Computed values

Within r2SCAN, orthorhombic Be5Si3 (space group Cmcm) (wavelength: 633, thickness: 10) is found to have a CIELAB b* of -4, a C* (CIE L*C*h) of 4, a solar absorptance α_s (flat surface) of 51 %, a visible light transmission (VLT) at 10 nm film thickness of 27 %, a hyperbolic bandwidth of 0.00 eV and a reflectance contrast between polarisations at 633 nm of 8 points. Within r²SCAN+D4, Hg9Sc2Ge4F24 (space group P-3) is found to have a CIELAB b* of 6, a lowest plasma energy E_p over electric-field directions of 0.00 eV, an ω_p,mid/ω_p,max (principal values) of 1, a solar absorptance α_s (flat surface) of 38 %, a localised surface plasmon Q factor (−ε_1/ε_2) for 633 nm light of 3.99 and a reflectivity R(λ = 633 nm) of 61 %. monoclinic Ba6NiIn2 (space group P21/c) (wavelength: 633, thickness: 10) was studied in r2SCAN, where its CIELAB b* equals 8, its C* (CIE L*C*h) equals 9, its solar absorptance α_s (flat surface) equals 49 %, its visible light transmission (VLT) at 10 nm film thickness equals 40 %, its hyperbolic bandwidth equals 0.00 eV and its reflectance contrast between polarisations at 633 nm equals 10 points. Within r2SCAN, trigonal Hf24N23 (space group P31m) (wavelength: 633, thickness: 10) is found to have a CIELAB b* of 10, a C* (CIE L*C*h) of 10, a solar absorptance α_s (flat surface) of 29 %, a visible light transmission (VLT) at 10 nm film thickness of 38 %, a hyperbolic bandwidth of 0.00 eV and a reflectance contrast between polarisations at 633 nm of 12 points. Within r2SCAN, tetragonal SrLaNiO4 (space group I4mm) (wavelength: 555, thickness: 200) is found to have a CIELAB b* of 10, a C* (CIE L*C*h) of 10, a solar absorptance α_s (flat surface) of 72 % and a visible light transmission (VLT) at 200 nm film thickness of 4 %. Within r2SCAN, C40 TaGe2 (wavelength: 633, thickness: 10) is found to have a CIELAB b* of 1, a C* (CIE L*C*h) of 2, a solar absorptance α_s (flat surface) of 45 %, a visible light transmission (VLT) at 10 nm film thickness of 12 %, a hyperbolic bandwidth of 0.00 eV and a reflectance contrast between polarisations at 633 nm of 4 points. triclinic MgSc5Ti13N20 (space group P1) (wavelength: 633, thickness: 10) was studied in r2SCAN, where its CIELAB b* equals -9, its C* (CIE L*C*h) equals 10, its solar absorptance α_s (flat surface) equals 51 %, its visible light transmission (VLT) at 10 nm film thickness equals 70 %, its hyperbolic bandwidth equals 0.00 eV and its reflectance contrast between polarisations at 633 nm equals 9 points. Mg3Hf2N4 (space group R-3m) (wavelength: 633, thickness: 10) was studied in PBEsol, where its CIELAB b* equals -16, its C* (CIE L*C*h) equals 17, its solar absorptance α_s (flat surface) equals 65 %, its visible light transmission (VLT) at 10 nm film thickness equals 75 %, its hyperbolic bandwidth equals 0.00 eV and its reflectance contrast between polarisations at 633 nm equals 14 points. Within r²SCAN+rVV10, tetragonal ZnIn22SnO32 (space group P-42m) (wavelength: 555, thickness: 200) is found to have a CIELAB b* of 5, a C* (CIE L*C*h) of 17, a solar absorptance α_s (flat surface) of 73 %, a visible light transmission (VLT) at 200 nm film thickness of 10 %, a hyperbolic bandwidth of 0.00 eV and a reflectance contrast between polarisations at 555 nm of 1 points. Within PBEsol, tetragonal Pd2Cu5Be5 (space group P4/nmm) (wavelength: 532, thickness: 10) is found to have a CIELAB b* of 18, a C* (CIE L*C*h) of 18, a solar absorptance α_s (flat surface) of 16 %, a visible light transmission (VLT) at 10 nm film thickness of 51 %, a hyperbolic bandwidth of 0.00 eV and a reflectance contrast between polarisations at 532 nm of 0 points. trigonal Ac4IrCSeI (space group P3m1) (wavelength: 633, thickness: 10) was studied in r2SCAN, where its CIELAB b* equals 0.0, its C* (CIE L*C*h) equals 2, its solar absorptance α_s (flat surface) equals 65 %, its visible light transmission (VLT) at 10 nm film thickness equals 49 %, its hyperbolic bandwidth equals 0.00 eV and its reflectance contrast between polarisations at 633 nm equals 1 points. tetragonal Ba4RuSi (space group P4/nmm) (wavelength: 633, thickness: 10) was studied in r2SCAN, where its CIELAB b* equals 9, its C* (CIE L*C*h) equals 9, its solar absorptance α_s (flat surface) equals 53 %, its visible light transmission (VLT) at 10 nm film thickness equals 49 %, its hyperbolic bandwidth equals 0.00 eV and its reflectance contrast between polarisations at 633 nm equals 9 points. tetragonal Ca13Zr2Ir2 (space group I4/mmm) (wavelength: 633, thickness: 10) was studied in r2SCAN, where its CIELAB b* equals 21, its C* (CIE L*C*h) equals 21, its solar absorptance α_s (flat surface) equals 40 %, its visible light transmission (VLT) at 10 nm film thickness equals 59 %, its hyperbolic bandwidth equals 0.00 eV and its reflectance contrast between polarisations at 633 nm equals 2 points. tetragonal Sr4RuSi (space group P4/nmm) (wavelength: 633, thickness: 10) was studied in PBEsol, where its CIELAB b* equals 9, its C* (CIE L*C*h) equals 9, its solar absorptance α_s (flat surface) equals 43 %, its visible light transmission (VLT) at 10 nm film thickness equals 52 %, its hyperbolic bandwidth equals 0.00 eV and its reflectance contrast between polarisations at 633 nm equals 5 points. orthorhombic Sn3TaO8 (space group Immm) (wavelength: 633, thickness: 10) was studied in r2SCAN, where its CIELAB b* equals -11, its C* (CIE L*C*h) equals 11, its solar absorptance α_s (flat surface) equals 83 %, its visible light transmission (VLT) at 10 nm film thickness equals 96 %, its average 400–700 nm optical absorption per particle volume for a small spherical nanoparticle in water equals 3.0 μm² per μm³ and its average 700–1350 nm optical absorption per particle volume for a small spherical nanoparticle in water equals 10.0 μm² per μm³. Within r2SCAN, cubic ScZr3Ru4 (space group Im-3m) (wavelength: 1550, thickness: 10) is found to have a CIELAB b* of 2, a C* (CIE L*C*h) of 3, a solar absorptance α_s (flat surface) of 46 %, a visible light transmission (VLT) at 10 nm film thickness of 22 %, a hyperbolic bandwidth of 0.00 eV and a reflectance contrast between polarisations at 1550 nm of 0 points. Within r2SCAN, trigonal Mg15Al2N2 (space group P3m1) (wavelength: 800, thickness: 10) is found to have a CIELAB b* of 1, a C* (CIE L*C*h) of 1, a solar absorptance α_s (flat surface) of 12 %, a visible light transmission (VLT) at 10 nm film thickness of 28 %, a hyperbolic bandwidth of 0.00 eV and a reflectance contrast between polarisations at 800 nm of 1 points. tetragonal Ca3LaIr (space group P4/mmm) (wavelength: 633, thickness: 10) was studied in PBEsol, where its CIELAB b* equals 4, its C* (CIE L*C*h) equals 5, its solar absorptance α_s (flat surface) equals 41 %, its visible light transmission (VLT) at 10 nm film thickness equals 41 %, its hyperbolic bandwidth equals 0.00 eV and its reflectance contrast between polarisations at 633 nm equals 7 points. orthorhombic La2NiTe6 (space group Amm2) (wavelength: 633, thickness: 10) was studied in r2SCAN, where its CIELAB b* equals 4, its C* (CIE L*C*h) equals 8, its solar absorptance α_s (flat surface) equals 50 %, its visible light transmission (VLT) at 10 nm film thickness equals 55 %, its hyperbolic bandwidth equals 1.16 eV and its reflectance contrast between polarisations at 633 nm equals 23 points. Within PBEsol, trigonal Mg14Ti7O12N9 (space group P-3m1) (wavelength: 555, thickness: 200) is found to have a CIELAB b* of -11, a C* (CIE L*C*h) of 15, a solar absorptance α_s (flat surface) of 64 %, a visible light transmission (VLT) at 200 nm film thickness of 7 %, a hyperbolic bandwidth of 0.34 eV and a reflectance contrast between polarisations at 555 nm of 4 points. Within PBEsol, orthorhombic Li5Ge4 (space group Amm2) (wavelength: 633, thickness: 10) is found to have a CIELAB b* of -2, a C* (CIE L*C*h) of 2, a solar absorptance α_s (flat surface) of 26 %, a visible light transmission (VLT) at 10 nm film thickness of 39 %, a hyperbolic bandwidth of 0.55 eV and a reflectance contrast between polarisations at 633 nm of 57 points. Within r2SCAN, rhombohedral La4TiNb4O15 (space group R-3c) (wavelength: 633, thickness: 10) is found to have a CIELAB b* of 23, a C* (CIE L*C*h) of 28, a solar absorptance α_s (flat surface) of 61 %, a visible light transmission (VLT) at 10 nm film thickness of 81 %, a hyperbolic bandwidth of 0.00 eV and a reflectance contrast between polarisations at 633 nm of 6 points. trigonal Fe3Al4Ti9N16 (space group P3m1) (wavelength: 555, thickness: 200) was studied in r2SCAN, where its CIELAB b* equals 7, its C* (CIE L*C*h) equals 11, its solar absorptance α_s (flat surface) equals 47 % and its visible light transmission (VLT) at 200 nm film thickness equals 0.00 %. antifluorite Rh2P (wavelength: 248, thickness: 10) was studied in r2SCAN, where its CIELAB b* equals -6, its C* (CIE L*C*h) equals 7, its solar absorptance α_s (flat surface) equals 40 %, its visible light transmission (VLT) at 10 nm film thickness equals 28 %, its hyperbolic bandwidth equals 0.00 eV and its reflectance contrast between polarisations at 248 nm equals 0 points. orthorhombic CuMg2Se6 (space group Pnnm) (wavelength: 555, thickness: 200) was studied in r²SCAN+rVV10, where its CIELAB b* equals 5, its C* (CIE L*C*h) equals 6, its solar absorptance α_s (flat surface) equals 74 %, its visible light transmission (VLT) at 200 nm film thickness equals 1 %, its hyperbolic bandwidth equals 0.00 eV and its reflectance contrast between polarisations at 555 nm equals 11 points. trigonal SnBi2Sb2 (space group P3m1) (wavelength: 633, thickness: 10) was studied in r²SCAN+rVV10, where its CIELAB b* equals 0.0, its C* (CIE L*C*h) equals 0.0, its solar absorptance α_s (flat surface) equals 14 %, its visible light transmission (VLT) at 10 nm film thickness equals 16 %, its hyperbolic bandwidth equals 0.00 eV and its reflectance contrast between polarisations at 633 nm equals 2 points. ZnAl5 (space group P63/mmc) (wavelength: 633, thickness: 10) was studied in PBEsol, where its CIELAB b* equals 1, its C* (CIE L*C*h) equals 1, its solar absorptance α_s (flat surface) equals 7 %, its visible light transmission (VLT) at 10 nm film thickness equals 10 %, its hyperbolic bandwidth equals 0.00 eV and its reflectance contrast between polarisations at 633 nm equals 1 points. Y4Sn2Se5 (space group Immm) (wavelength: 555, thickness: 200) was studied in r2SCAN, where its CIELAB b* equals -8, its C* (CIE L*C*h) equals 8, its solar absorptance α_s (flat surface) equals 62 %, its visible light transmission (VLT) at 200 nm film thickness equals 1 %, its hyperbolic bandwidth equals 0.56 eV and its reflectance contrast between polarisations at 555 nm equals 12 points. Within r2SCAN, Pd2Si (space group P-62m) (wavelength: 633, thickness: 10) is found to have a CIELAB b* of -5, a C* (CIE L*C*h) of 5, a solar absorptance α_s (flat surface) of 46 %, a visible light transmission (VLT) at 10 nm film thickness of 21 %, a hyperbolic bandwidth of 0.00 eV and a reflectance contrast between polarisations at 633 nm of 7 points. Within r2SCAN, orthorhombic Ba4Ga2Bi3P3 (space group Ama2) (wavelength: 555, thickness: 200) is found to have a CIELAB b* of -6, a C* (CIE L*C*h) of 6, a solar absorptance α_s (flat surface) of 61 %, a visible light transmission (VLT) at 200 nm film thickness of 1 %, a hyperbolic bandwidth of 0.94 eV and a reflectance contrast between polarisations at 555 nm of 8 points. rhombohedral CaNd6Sc7Te14 (space group R-3) (wavelength: 633, thickness: 10) was studied in r2SCAN, where its CIELAB b* equals -13, its C* (CIE L*C*h) equals 24, its solar absorptance α_s (flat surface) equals 52 %, its visible light transmission (VLT) at 10 nm film thickness equals 78 %, its hyperbolic bandwidth equals 0.00 eV and its reflectance contrast between polarisations at 633 nm equals 2 points. orthorhombic Sr2CaGa8 (space group Immm) (wavelength: 633, thickness: 10) was studied in r2SCAN, where its CIELAB b* equals 3, its C* (CIE L*C*h) equals 3, its solar absorptance α_s (flat surface) equals 44 %, its visible light transmission (VLT) at 10 nm film thickness equals 21 %, its hyperbolic bandwidth equals 0.00 eV and its reflectance contrast between polarisations at 633 nm equals 5 points.